DFT-PBE gives Sn2Pb2SSe2Te (Pmmm) (remark: doubtful: the cell and its end members may not have kept one structure) a ΔH_mix relative to Pb4SSe2Te (Pmmm) and Sn4SSe2Te (Pmmm) of 6.748 meV atom⁻¹.
PET-OMat-S (machine-learned potential) predicts that Sn3PbSSe2Te (Pmmm, No. 47) (remark: doubtful: the cell and its end members may not have kept one structure) has a ΔH_mix relative to Pb4SSe2Te (Pmmm) and Sn4SSe2Te (Pmmm) of -2.986 meV atom⁻¹.